DFT results

first transition state in the aqueous oxidation of the Ge-Si bond of Ge(OH)2-Si on an edge of a ten-atom cage cut from silicon and capped with H, as on a (100) face, with Si elsewhere (a cluster model of SiGe) by HO2⁻, 3 further explicit waters, etchant at 1 mol/L, multistep oxidation; at this point: Si-O forms
functional: ωB97M-V/SMD//B3LYP-D4
Ge-Si Wiberg bond order (bond to the leaving group): 0.90
intrinsic atomic orbital charge on the central Ge: 0.90 e
intrinsic atomic orbital charge on the leaving Si: 0.12 e

second transition state (TS2) of Ge–Si bond oxidation by H2SO5 in water, Ge(OH)3–SiH3 SiGe model cluster, 3 further explicit waters, etchant at 1 mol/L, its parts already together, multistep oxidation; at this point: Ge-O forms, O-O breaks and 2 H transfers
functional: ωB97M-V/SMD//B3LYP-D4
Ge-Si Wiberg bond order (bond to the leaving group): 0.05
intrinsic atomic orbital charge on the central Ge: 0.98 e
intrinsic atomic orbital charge on the leaving Si: 0.98 e
Ge-O Wiberg bond order (forming bond): 0.34

first activated complex in the rupture of the Ge-Si bond of the SiGe model cluster Ge(SiH3)(OH)F-SiH3 by H2O in aqueous medium, 3 further explicit waters, in pure water, associative path; at this point: Ge-O forms and 2 H transfers
functional: ωB97M-V/SMD//B3LYP-D4
Ge-Si Wiberg bond order (bond to the leaving group): 0.94
intrinsic atomic orbital charge on the central Ge: 0.89 e
intrinsic atomic orbital charge on the leaving Si: 0.41 e
Ge-O Wiberg bond order (forming bond): 0.50